Simulation summary

r²SCAN+rVV10 run on α-cristobalite SiO2(101) with 4.9 single silanols per nm², band of the Si-O stretch of OH bonded to Hf and Si (one mode per cell) at the reacting site before the step O-HfCl2(OH)* + H2O → O-HfCl(OH)2* + HCl (earlier: HfCl4 binds at O-H and loses Cl as HCl, then H2O replaces the grafted group's Cl with OH, releasing HCl), 1.6 nm² cell (remark: not checked against measurements) finished: IR intensity per cell from the dynamic dipole normal to the surface = 48 km/mol
r²SCAN molecular dynamics run on chlorine-modified monoclinic HfO2(-111) (formerly bare, O substituted by 2 Cl, 0.8 per nm²), recoil ejection of HfCl from the surface, Hf at z_top − 2.45 Å (z_top = highest atom), HfCl kicked as one unit along the outward normal with its shared ligands, bonded to the surface via 6 Hf-O and 1 Cl-Hf, A = 1.31 nm², T = 0 K, 19.76 eV recoil, single trajectory, fragment = kicked atoms + ligands that went with them − any that came off finished: rise of the departing fragment at a time of 288.62 fs = 6.53 angstrom